cubic NiSi2 (#225) by r2SCAN → energy liberated by reaction with solid Al 0.76 eV per Al atom, weight gain in the first step of aluminum uptake 11.7 %
rhombohedral Ni2ScSbO6 (#146) by r2SCAN → energy liberated by reaction with solid Al 5.15 eV per Al atom, weight gain in the first step of aluminum uptake 3.5 %
ErScIn (P63/mmc) by r2SCAN → energy liberated by reaction with solid Al 0.96 eV per Al atom, weight gain in the first step of aluminum uptake 1.4 %
TbMnSi2 (Cmcm) by r2SCAN → energy liberated by reaction with solid Al 0.20 eV per Al atom, weight gain in the first step of aluminum uptake 20.0 %
orthorhombic La3ThAs4 (#65) by r2SCAN → energy liberated by reaction with solid Al 0.00 eV per Al atom, weight gain in the first step of aluminum uptake 0.0 %
fluorite-type CoSi2 (Fm-3m) by r2SCAN → energy liberated by reaction with solid Al 0.11 eV per Al atom, weight gain in the first step of aluminum uptake 43.0 %
C49 ZrSi2 by r2SCAN → energy liberated by reaction with solid Al 0.04 eV per Al atom, weight gain in the first step of aluminum uptake 54.9 %